DFT results

PBEsol predicts that ordered Mg0.5Zn0.5ZrPt2 in R3m (R3m atomic arrangement with 25% mixed pairs) has an electronic density of states near the Fermi level (within about 0.4 eV) of 0.536 states/eV per atom and a ΔE relative to the R-3m ordered structure (100% unlike pairs) of 58.67 meV atom⁻¹.

LDA gives ZnMnZr2 in P4/mmm an average volume per atom of 16 Å³/atom.

PBEsol gives Pt4Ca5 in C2/m (+0.75% isotropic strain within the (001) plane) (remark: doubtful: the k-mesh, or the interpolation on it, may be too coarse) an electronic density of states near the Fermi level (within about 0.2 eV) of 0.294 states/eV per atom.

vdW-DF3-opt1 gives VPO5 (vanadium oxyphosphate) in P4_2/mbc (uniaxial [001] strain of +2%) (remark: doubtful) a direction-averaged hole mass m_h (harmonic mean) of 7.024 m₀.

HSE06 predicts that Al2In4P3Sb2As in R3 has a computed energy gap of 0.5 eV.

r²SCAN gives ordered KFeAl0.5Ga0.5H6 in C2 (+1.5% isotropic strain within the (001) plane) an effective mass of electrons of 1.36 m₀.

r²SCAN predicts that Sn2ZrO6 in P-31m has an average volume per atom of 12 Å³/atom.

LDA gives Ag3Sr in P6_3/mmc an energy per atom referenced to the R-3m structure of -22.79 meV atom⁻¹.

PET-MAD-S 1.6 (machine-learned potential) predicts that W2InCuS8 in C2/c has an average volume per atom of 22 Å³/atom.

HSE06 predicts that AuSrSe2 in C2/m has an average distance from the Se site to its first coordination shell of 2.501 Å.

r²SCAN predicts that L12 Ni3Pt (+2% isotropic strain within the (111) plane) has an electronic density of states near the Fermi level (within about 0.2 eV) of 1.162 states/eV per atom, a Fermi velocity averaged over the Fermi surface of 3.005 10⁵ m/s, a spin polarisation of the electronic states near the Fermi level of -74.26 % and a highest spin magnetic moment among all atomic sites of 0.931 Bohr magnetons.

HSE06+D3 predicts that CSe2 (carbon diselenide) in Cmce (at p = 1 GPa) has a computed energy gap of 2.7 eV.

LDA predicts that W2FeB2 in P4/mbm has a computed energy gap of 0.0 eV.

HSE06 gives CdC2N2S2 in C2/c a computed energy gap of 3.9 eV.

r²SCAN gives Al4CdSbAs3Se in Pm (+0.75% isotropic strain within the (100) plane) a direction-averaged hole mass m_h (harmonic mean) of 0.306 m₀, an E_strained − E_unstrained of 1.179 meV atom⁻¹ and a mean in-plane stress σ_∥ (positive = tensile) of 1.035 GPa.

Experimentally, NiSe2 (Pa-3) has a formation enthalpy of -26 kcal/mol (298 K). PET-OMat-S (machine-learned potential) gives NiSe2 (nickel diselenide) in Pbca (remark: doubtful: it includes the strain energy of another functional's geometry) a heat of formation of -0.2 eV atom⁻¹.

PBEsol predicts that BaNi2O3 in Cmmm has a net spin moment of 0.1 μB/atom.

r²SCAN gives Sr3WO6 (tristrontium tungstate) in C2/m a direction-averaged hole mass m_h (harmonic mean) of 2.554 m₀.

PBEsol gives In2Ti5 in C2/m an average volume per atom of 18 Å³/atom.

MACE-MPA-0 (machine-learned potential) predicts that La4O3 in I4/mmm has an arithmetic mean of the Voigt and Reuss shear moduli of 48.98 GPa, a VRH Young's modulus of 127.9 GPa, an elastic stiffness coefficient c11 of 184.6 GPa, an elastic stiffness coefficient c12 of 80.61 GPa, an elastic stiffness coefficient c13 of 76.34 GPa and an elastic stiffness coefficient c33 of 154.1 GPa.

rev-vdW-DF2 gives MoTaS4 in P-6m2 (-1.5% uniaxial strain along [0001], other dimensions held) an electronic density of states near the Fermi level (within about 0.2 eV) of 0.411 states/eV per atom.

PET-OMAD-S (machine-learned potential) gives ordered Ge0.5Sn0.5S0.25Te0.625Se0.125 in P2/m (+1.5% isotropic strain within the (001) plane) an E_strained − E_unstrained of 2.049 meV atom⁻¹ and a mean in-plane stress σ_∥ (positive = tensile) of 0.866 GPa.

PBEsol gives Ti2MgC in R3m an electronic density of states near the Fermi level (within about 0.2 eV) of 0.698 states/eV per atom, a Fermi velocity averaged over the Fermi surface of 2.648 10⁵ m/s, an arithmetic mean of the Voigt and Reuss shear moduli of 34.92 GPa, a VRH Young's modulus of 93.97 GPa, an elastic stiffness coefficient c11 of 229.1 GPa and an elastic stiffness coefficient c12 of 77.93 GPa.

In the lab, unstrained SrN6 (Fddd) shows a density of 2.73 g/cm³. r²SCAN gives SrN6 in P2_1/m (uniaxial [100] strain of +0.5%) a cell parameter a of 5.331 Å, a b of 4.032 Å, a cell length c of 9.433 Å, a calculated density of 2.845 g/cm3, an average distance from each atom to its closest neighbor of 1.393 Å and a shortest Sr–neighbor distance in the first coordination shell of 2.698 Å.